Simulation summary

At the r²SCAN0 level, strontium copper oxychloride (Sr2CuO2Cl2) (space group I4/mmm, #139) (remark: in its own antiferromagnetic order) shows a total magnetic moment per atom of 0.00 μB/atom.
According to PBE+D3, ytterbium orthophosphate (YbPO4) (space group I41/amd, #141) has a total magnetic moment per atom of 0.17 μB/atom.